{"compound": "Ag substituting for Rh at the Σ5 (310)[001] symmetric tilt grain boundary in CsCl-type RhAl", "system": "substituting on the most open Rh site, one solute atom per 0.84 nm²", "method": "r²SCAN", "remark": "not checked against measurements", "impurity segregation energy with respect to a substitutional lattice site in bulk RhAl (negative if bound) [eV]": -1.09}
{"compound": "Ti on the Rh site at the coincidence interface between RhAl(110) and O-terminated α-quartz SiO2(0001)", "system": "one impurity atom per 1.25 nm², near-coincidence match of 10:6 surface cells, in-plane rotation 0°, misfit accommodated by straining SiO2 0.9% and -1.1%", "method": "r²SCAN", "remark": "not checked against measurements; an idealized interface, with no sites tried inside the SiO2; the partner has distorted", "E_seg,min (from a substitutional site in bulk RhAl, negative if bound) [eV]": -4.85}